First-principles data

Sr4SiGeO8 (space group F222) by HSE06 hybrid DFT → formation energy -2.87 eV per atom
Y2PtAl (space group P4/mmm), (110) surface, 7.5 Å film by SG4 → density of states within about 0.2 eV of the Fermi energy 0.819 states/eV per atom